DFT results

Li atom dissolved interstitially in amorphous SiBCN with 8% H content, Fermi level at mid-gap by HSE06 on r2SCAN geometries (remark: not checked against measurements; the glass is a bond-switching model; the guest binds to a flaw of the glass in some cells) -> charge state with the lowest formation energy 1 e
Pca2₁ ZrO2 with 6.25% Sc on cation sites, compensated by vacancies on 1.56% of O sites, (111) film at +2% biaxial strain, one quasi-random Zr30Sc2O63 cell, uniform polarization reversal with oxygen crossing the cation planes, through Pbcm by HSE06 on r2SCAN+rVV10 geometries -> calculated E_gap (at the transition state) 4.80 eV
reaction of adsorbed Mo(NH2)Br3 to form adsorbed Mo(HBr)(NH)Br2 at the molybdenum/nitrogen-terminated (001) face of beta-phase Mo2N by r2SCAN+rVV10//rev-vdW-DF2 (remark: this method puts whole depositions too far uphill; may include the slab's own magnetism) -> ΔE_rxn (species adsorbed separately) 2.72 eV
free-standing (010) slab of polar orthorhombic (Pca21) ZrO2 with 8 cation layers, polar axis c, bare by r2SCAN+rVV10 (remark: not checked against measurements; the k-mesh can miss a band edge) -> EA (bulk band edge, mean of both faces) 3.22 eV
pristine (100) surface of TiN, reaction MoCl5 → MoCl4* + Cl* at a full inhibitor layer of benzotriazole (bound by benzotriazole → C6H4N3* + ½ H2; 5.0 per nm²), less one molecule per cell,, 1.78 nm² cell by r2SCAN+rVV10 -> interatomic distance between the reacting molybdenum and chlorine atoms at the transition state 3.51 Å, interatomic distance between the reacting chlorine and titanium atoms at the transition state 2.68 Å
bare RuAl(110), surface Ru atom (bonded to 6 Al and 4 Ru, and to N of the adsorbate; 0.2 Å above the adsorbate-free surface's top heavy atom) beside intact adsorbed MeNH2, coverage 1.00 per nm² by RPBE ΔSCF on r2SCAN+rVV10 geometries (remark: its lab check passed, but had no case like this; its calibration, in a metal, may not carry over) -> Ru 3d5/2 core-level binding energy (CLBE, Fermi-level reference, aligned to one measured peak) 278.92 eV
an isolated pair of neutral Mg and Os atoms, lowest electronic state found, spin-unrestricted by scalar-relativistic r2SCAN (remark: spin-contaminated, so the true ground state's may differ) -> N_α − N_β at R = 0.7 Å 0.00, N_α − N_β at R = 0.8 Å 0.00, N_α − N_β at R = 0.9 Å 0.00
the aqueous cleavage of the Ge-Si bond of GeH2(SiH3)-SiH3 (a cluster model of SiGe) by OH⁻ with N(CH3)4⁺, 3 further explicit waters, etchant at 1 mol/L, its parts already together, direct path with no adduct by ωB97M-V/SMD//B3LYP-D4 (remark: this method missed its lab check) -> electronic energy change on forming the reactant complex from the isolated reactants -28.6 kJ mol⁻¹, electronic energy of the intermediate (bond cleaved, new group on the center) relative to the separated reactants 43.7 kJ mol⁻¹, ΔE_elec of the H-transfer transition state TS2 vs. separated reactants 68.6 kJ mol⁻¹, electronic energy of the product complex relative to the isolated reactants -23.5 kJ mol⁻¹